First-principles data

* Ir(111), with a quarter layer of O in fcc hollows (2×2), Mo atom (bonded to 5 C and O, and to O of the surface) of intact adsorbed Mo(CO)6, coverage 0.98 per nm²: PBEsol ΔSCF on r2SCAN+rVV10 geometries (remark: not checked against measurements; partly dissociated, with a bond stretched by over 18%; at best metastable, as a reacted form is lower; a bond of the surface opens; less sure for a transition metal in a compound) Mo 3d5/2 core-level shift vs. Mo bonded to 6 C in gaseous molybdenum hexacarbonyl (adsorbate-free surface work function added) -1.00 eV
* bulk tetragonal (P42/nmc) ZrO2, clamped to the polar phase's lattice in its (100) plane, pseudocubic indices, fourfold axis in the plane along the polar phase's long axis: r2SCAN+rVV10 (remark: not checked against measurements) energy relative to the polar phase at that lattice 33 meV per formula unit